Q: What does rev-vdW-DF2 give for the reaction CHCCHCHCCH* → CHCCHCHCC* + H* on Ru(10-11)?
A: The C-H bond length in the transition state (breaking bond) is 1.54 Å, the ν_imag of the transition state (magnitude, slab frozen) is 874 cm-1, the q_ads(TS), net Bader charge is -1.33 e and the ZPVE correction to the forward barrier height is -0.14 eV.